Calculated properties

According to r²SCAN, P substituting for Ir at the Σ3 (112)[1-10] symmetric tilt grain boundary in CsCl-type IrAl (most stable site, one solute atom per 0.88 nm²) has a distance from the P solute to the nearest Ir atom of 2.31 Å, a distance from the P solute to the nearest Al atom of 2.58 Å, a q_Bader of the P solute of -1.08 e and a V_Vor(P solute) of 14.2 Å3.